crystal	symmetry	method	remark	calculated energy band gap [eV]	measured
Zr3MoRuGa	P3m1	r²SCAN	-	0.00	-
chalcopyrite AgAlS2	I-42d	HSE06+D3	-	3.29	band gap 3.13 eV (chalcopyrite)
magnesium selenite	Pnma	HSE	-	5.60	-
Ge2As2Te5	P-3m1	HSE	-	0.49	-
Ag2HgGeTeS3	Cm	HSE	-	0.79	-
TaIBr4	P-1	HSEsol	-	2.52	-
Lu4Zr3O12	P-1	DD-r2SCANH with spin-orbit coupling	-	6.78	-
Sm6MgGe2S14	P3	HSE	4f levels left out	2.90	-